## GaN, silver interstitial defect (Agᵢ), charge +2, spin 1/2, about Cs symmetry, nucleus: Ag with 5 N at 2.07 to 2.45 Å and 5 Ga at 2.35 to 2.57 Å, part of the defect, 2.07 Å from the atom with the most spin
DD-PBE0 on HSE06 geometries results
remark: transition-metal guests' couplings missed their lab check; the orbital term is left out, and may be large
Fermi contact term a for ¹⁰⁷Ag: -24.2 MHz
b(¹⁰⁷Ag) (A∥ = a + 2b): -16.0 MHz

## ZnO, silver substituting for zinc next to sodium substituting for zinc (AgZn–NaZn), charge 0, spin 1, about Cs symmetry, nucleus: Ag with 4 O at 2.06 to 2.13 Å, part of the defect and with the most spin
PBEsol on HSE06 geometries results
remark: transition-metal guests' couplings missed their lab check; the orbital term is left out, and may be large
Fermi contact term a for ¹⁰⁷Ag: 33.8 MHz
b(¹⁰⁷Ag) (A∥ = a + 2b): 5.49 MHz